DFT results

Fe5PtPd2Ni2 [P4mm] by PBEsol → bulk modulus 212 GPa